Computed values

body-centered cubic Ni / ADP (force field) / energy relative to the fcc structure 67.29 meV/atom
Co8Zn5B4 in Cmmm / DFT (PBE) / largest spin moment on one atom 0.000 μB